DFT results

| Formula | Space group | System | Functional | Remark | Result |
|---|---|---|---|---|---|
| monoclinic Al7BN8 | Cm | hydrogen-on-nitrogen substitution, ordered alloy, substitution at a 2a site surrounded by 1 boron and 3 aluminum atoms, on average 1.83 Å away | HSE06 | - | minimum H–B interatomic distance in charge state -2 1.20 Å; magnitude of the H displacement from its lattice site for defect charge -2 0.77 Å |
| ZnO in the flat-layer P6_3/mmc-type hexagonal structure (planarity imposed), 4.17% of cation sites occupied by Mg | - | stress-free, Zn46Mg2O48 SQS supercell, one configuration | r2SCAN+rVV10 | - | effective coordination number of Zn 4.4; mean Zn bond length 2.025 Å; effective coordination number of Mg 4.7; mean Mg bond length 2.026 Å; effective coordination number of O 4.5; mean O bond length 2.025 Å |
| gas-phase reaction Si(NHiPr)(NMe2)3 → SiH(NMe2)3 + HN=CMe2 | - | - | transition-state theory on PBE0-D3(BJ) | not checked against measurements | log10 of the high-pressure-limit unimolecular rate constant k∞ in s⁻¹ at 200 °C -20.3; log10 of the high-pressure-limit unimolecular rate constant k∞ in s⁻¹ at 300 °C -14.5; log10 of the high-pressure-limit unimolecular rate constant k∞ in s⁻¹ at 400 °C -10.4 |
| SiO2 on Si(001) under 1.5% biaxial tension | - | Si dangling bond (backed by three Si, a model of the Pb1 centre) near the interface, distance from interface 1 into the Si: 1.1 Å | HISS | one site in one model; one charge is only metastable; the same calculation in HSE06 failed its lab check | Fermi energy relative to the Si VBM at which charge states 0 and -1 are equally stable 1.35 eV |
| amorphous InGaZnO4 of low density (5.24 g/cm³) | - | O atom (bonded to 1 In, 1 Ga and 1 Zn at 1.85 to 2.11 Å), defect-free, quenched sample 5 | LAK on r2SCAN geometries | such values missed their lab check; a learned potential made the glass | ¹⁷O C_Q 5.27 MHz |
| pair of neutral Nb and Pt atoms in vacuum | - | lowest-lying state found, unrestricted orbitals | scalar-relativistic r2SCAN | - | net number of unpaired electrons at 1.4 Å 3; net number of unpaired electrons at 1.5 Å 3; net number of unpaired electrons at 1.6 Å 3; net number of unpaired electrons at 1.8 Å 3; net number of unpaired electrons at 2 Å 3 |
| F occupying an interstitial site at the coincidence-site-lattice (CSL) interface of tetragonal MoSi2(110) and WC-structured TaN(0001) with Ta termination | - | one solute per 0.71 nm² of interface, lattice-matched at 4:9 surface cells with a 0.1° twist, mismatch strain of 2.8% and 2.5% taken up by TaN | RPBE | the same calculation in r2SCAN missed its lab check; an idealized interface, with no sites tried inside the TaN; the conductor would break within itself first | solute-induced change in the work of separation per solute atom in the Rice-Wang model, solute on the MoSi2 side after fracture (negative = embrittling) -2.62 eV |
| perovskite polymorph of CaTiO3 | - | (001) thin film commensurately strained to LaNiO3, film space group P21/m | PBEsol | not checked against measurements; its symmetry isn't settled | theoretical band gap Eg 2.4 eV |
| a free-standing (001) film of 6 cation layers cut from tetragonal (P42/nmc) HfO2 | - | indexed on a 3.6 × 3.6 × 5.2 Å cell, with 4 H2O taken up on each face per 25 Å² cell | r2SCAN on r2SCAN+rVV10 geometries | not checked against measurements | parent-crystal ΔE vs. bulk monoclinic (P21/c) 147.5 meV per cation |
| complexation equilibrium [Pt(H2O)4]²⁺ + C3H3N2⁻ ⇌ [Pt(C3H4N2)(OH)(H2O)2]⁺ + H2O in water | - | ligand, in any protonation state: imidazole | PBE0-D3(BJ)/SMD//B3LYP-D4 with no outer waters | the same calculation in ωB97M-V/SMD missed its lab check; the method's mean absolute error on like measurements is 8.8 log units | log10 of the association constant at 25 °C 36.5 |
| the reaction Al(C2H5)3* → Al(C2H5)2* + C2H5* on Al-terminated Al3Ta(110) | - | - | rev-vdW-DF2 | it probably has a faster way to split; an earlier saddle may be higher | transition-state Al–C bond length for the bond being broken 2.90 Å; absolute value of the transition-state imaginary frequency, frozen slab 21 1/cm; q_ads(TS), net Bader charge -0.77 e; ZPE correction to Ea,fwd -0.03 eV |
| β-Ga2O3 | - | sodium-on-gallium substitution, charge -1, spin 1/2, on the Ga site with 6 O at a mean 2.00 Å, about C1 symmetry, nucleus: O with 2 Ga at 1.77 to 1.78 Å and 1 Na at 2.11 Å, 3.18 Å from the atom with the most spin | r2SCAN on HSE06 geometries | in a test radical the isotropic part was over 25% off the all-electron value | isotropic part of the ¹⁷O hyperfine tensor -6.80 MHz; electron–nuclear dipolar coupling constant T for ¹⁷O (A∥ = A_iso + 2T) -7.70 MHz |
| the first intermediate in the aqueous cleavage of the Si-O bond of Si(OH)F2-OSiH3 (a cluster model of SiO2) by F⁻ | - | 2 further explicit waters, etchant at 1 mol/L, associative path; at this point: adduct | ωB97M-V/SMD//B3LYP-D4 | - | Si-O Wiberg bond order (bond to the leaving group) 0.66; IAO atomic charge at the Si centre 2.00 e; IAO atomic charge on the departing O atom -1.02 e |
| gas-phase reaction BCl2(OSiH3) → BCl(OSiH3) + Cl | - | - | CCSD(T)//PBE0-D3(BJ) | not checked against measurements | ΔH_diss(298 K) of the bond 494.8 kJ mol⁻¹ |
| Si2CN4 | Aea2 | B on N's site, on the 8b site with 1 C neighbours at a mean 1.21 Å | DD-RSH-CAM | - | ZPL (h⁺ capture at q = 0) 3.85 eV; reorganization energy for hole capture by the q = 0 defect 2.39 eV; ⟨ħω⟩ (h⁺ capture, initial q = 0) 70 meV; lower bound on the Huang–Rhys factor S for hole capture in charge state 0 34.0; classical activation energy for non-radiative capture of a hole by the defect with charge 0 0.22 eV; vertical emission energy for radiative hole capture by the 0 state 1.46 eV |
| reaction Ru(C2H5)Cp(CO)* → Ru(C2H5)(Cp)* + CO* on Ru(10-15) | - | - | r2SCAN+rVV10//rev-vdW-DF2 | this method puts whole depositions too far uphill | reaction energy at infinite separation of the adsorbed species -0.34 eV |
| clean α-Al2O3(0001) slab | - | surface Al atom (bonded to 3 O, and to N of the adsorbate; 0.3 Å above the adsorbate-free surface's top heavy atom; one of 3 alike) beside intact adsorbed Hf(NEtMe)4, adsorbate coverage of 0.73 per nm² | HSE06 ΔSCF on r2SCAN+rVV10 geometries | its lab check passed, but had no case like this; its calibration, in a metal, may not carry over | Al 2p3/2 binding energy (referenced to the vacuum level of the adsorbate-free surface, calibrated to one measured line) 77.93 eV |
| amorphous In-Ga-Zn oxide (In:Ga:Zn = 3:1:1) | - | O atom (bonded to 1 In and 2 Zn; 3.03 Å from the defect) at interstitial H (charge -1; as a hydroxyl; nearest metals In at 2.6 Å, In at 2.6 Å, In at 3.2 Å, Ga at 3.3 Å and Zn at 3.7 Å) | HSE06 on r2SCAN geometries | such values missed their lab check; a learned potential made the glass; metals trap two of the electrons, and in HSE06 such forms are almost never as stable as charge +1 | ¹⁷O C_Q 4.89 MHz |
| clean W(110) | - | reaction Ru(EtCp)2 → C14H17Ru* + H* (by C-H scission; Ru(EtCp)2 = bis(ethylcyclopentadienyl)ruthenium) at a full inhibitor layer of acetylacetone (enol) (bound by Hacac → C5H7O2* + ½ H2; 2.7 per nm²), less one molecule per cell,, slab cell with a surface area of 1.48 nm² | r2SCAN+rVV10 | a spectator ligand has slipped on or left its metal | transition-state C–H distance (reacting atoms) 1.66 Å; transition-state H–W distance (reacting atoms) 1.80 Å; transition-state C–W distance (reacting atoms) 2.15 Å |
| TaN | P-6m2 | WC-type structure, in tension along [10-10], other stresses relaxed | RPBE | the same calculation in r2SCAN missed its lab check | ideal tensile strength (first maximum of the true stress) 58.0 GPa |
| pseudomorphic Al0.25Ga0.75As layer on a GaAs(001) substrate | - | Al atom (bonded to 4 As at 2.45 Å; 6.4 Å into the Al0.25Ga0.75As from the interface) in a stack | r2SCAN ΔSCF on HSE06 geometries | atoms' shifts narrowly missed their lab check; one small model of the interface; the alloy is an ordered stand-in; the frozen core made Al's shifts 12% off in test molecules | Al 2p core-level shift with respect to the mean binding energy in the Al0.25Ga0.75As interior 0.00 eV |
| amorphous In-Ga-Zn oxide (In:Ga:Zn = 3:2:1) | - | O atom (bonded to 2 In and 1 Ga; 3.08 Å from the defect) at an O vacancy holding two H (charge +2; as one H on metal and a hydroxyl; the missing O was bonded to 2 In, 1 Ga and 1 Zn; nearest metals Ga at 1.9 Å, Zn at 2.4 Å, In at 2.7 Å, In at 3.0 Å and In at 3.7 Å) | HSE06 on r2SCAN geometries | such values missed their lab check; a learned potential made the glass | ¹⁷O C_Q 5.57 MHz |
| amorphous SiO2 slab bearing 4.1 OH per square nanometer of surface | - | band of the symmetric C-H stretch of CH3 bonded to Si (3 modes per cell) at the reacting site after the step O-H* + SiMe3(OEt) → O-SiMe3* + EtOH, A_cell = 1.5 nm² | r2SCAN+rVV10 | one small patch, and a learned potential made the glass; the product may have lower forms | mean bond distance of the stretching bonds 1.094 Å; bond-parallel Cartesian force constant k∥ between the two bonded atoms 30.1 eV/Å² |
| otherwise hydrogen-terminated Ge(110) surface | - | reaction GeH4(g) → GeH3* + H* (dissociative adsorption) at two bonded surface atoms (bare Ge and bare Ge), lateral cell area of 1.36 nm² | r2SCAN+rVV10 | - | d(Ge–Ge) at the TS (bond formed) 2.96 Å; d(H–Ge) at the TS (bond formed) 1.64 Å; d(Ge–H) at the TS (bond cleaved) 1.92 Å; lower bound on the TS imaginary frequency 373 1/cm |
| amorphous AlF3 (a-AlF3) | - | reaction Al(acac)3* → Al vacancy + Al(acac)3(g) at a top Al atom (originally bonded to 5 F), A = 1.39 nm² per surface cell | rev-vdW-DF2//r2SCAN+rVV10 | not checked against measurements; a state may be metastable; crowded by its periodic images; one site of one small amorphous model | desorption energy of the etching product 2.81 eV |
| MnCl2(10-14) | - | reaction Mn* + 2 Cl* → Mn vacancy + MnCl2(g) at a top Mn atom (originally bonded to 5 Cl), 1.58 nm² cell | rev-vdW-DF2//r2SCAN+rVV10 | not checked against measurements | desorption energy of the etching product 2.31 eV |
| the 180° domain wall on (100) in polar orthorhombic (Pca21) Hf0.5Zr0.5O2 | - | with the tetragonal pattern kept and the polar layers shifted by half a cell, cations ordered in planes that alternate along c, at -2% biaxial strain across the polar axis | LDA on r2SCAN+rVV10 geometries | not checked against measurements; no true barrier, as the top lies below an end in this method | energy barrier for collective wall migration by one step (O remains in its cation tetrahedron) -2.3 mJ/m² |
| the gas-phase dissociative ionization e⁻ + MoCpCl(CO)3 → MoCp(CO)3⁺ + Cl + 2 e⁻ | - | - | B2GP-PLYP-D3(BJ)//ωB97X-D3(BJ) | not checked against measurements | thermodynamic threshold energy at 0 K 10.47 eV |
| gas-phase ion-pair formation e⁻ + Si(OH)2(OMe)2 → Si(OH)2(OMe)⁺ + OCH3⁻ + e⁻ | - | - | B2GP-PLYP-D3(BJ)//ωB97X-D3(BJ) | not checked against measurements | thermodynamic threshold energy at 0 K 10.21 eV |
| bare (110) surface of rutile SnO2 | - | reaction Sn(CH3COO)2* + CH3COOH(g) → Sn(CH3COO)3* + H* (on O) at a top Sn atom (originally bonded to 5 O), A = 1.29 nm² per surface cell | HSE06-D3(BJ)//r2SCAN+rVV10 | not checked against measurements; a state may be metastable; sensitive to the slab's thickness | ΔE of ligand uptake -0.87 eV |
| cubic (zinc blende) GaN with 6.25 cation% substitutional Ca and compensating N vacancies (2.08% of N sites) | - | stress-free, Ga45Ca3N47 SQS supercell, one configuration | r²SCAN | not checked against measurements | a-axis length 4.543 Å |
| β-Si3N4 | - | carbon at an interstitial site, charge +3, spin 1/2, about Cs symmetry, nucleus: N with 1 C at 1.43 Å and 3 Si at 1.86 to 1.89 Å, 1.43 Å from the atom with the most spin, mean of 2 alike | PBEsol on HSE06 geometries | - | isotropic ¹⁴N hfcc 6.55 MHz; b(¹⁴N) in A∥ = a + 2b 3.08 MHz; CQ(¹⁴N) 2.16 MHz; Voronoi spin population of the atom 0.057 electrons |